Simulation summary

[r2SCAN] CaMgMnP2 (P3m1): net magnetic moment = 0.0 μB/atom
[HSE06] ferric oxide (Fe2O3) (Cmc21, No. 36): net magnetic moment = 0.0 μB/atom; vs experimental value: Fe2O3 (maghemite): saturation moment per atom = 0.476 μB (powder)
[r2SCANh] lanthanum titanium oxynitride (LaTiO2N) (Pna21, No. 33): net magnetic moment = 0.0 μB/atom
[r2SCAN+rVV10] ScAl4Bi4 (P4/mmm, No. 123) (remark: the magnetic order is undecided): net magnetic moment = 0.1 μB/atom